Calculated properties

According to MACE-MPA-0 (machine-learned potential), CoAgCu2 in C2/m has an isotropic shear modulus μ (Hill approximation) of 46.17 GPa, a Young's modulus E in the Hill approximation of 123.8 GPa, a Poisson's ratio (Voigt–Reuss–Hill average) of 0.340, a polycrystalline P-wave velocity of 4.571 km/s, a shear sound speed (polycrystalline) of 2.249 km/s and a θD from elastic constants of 316.8 K.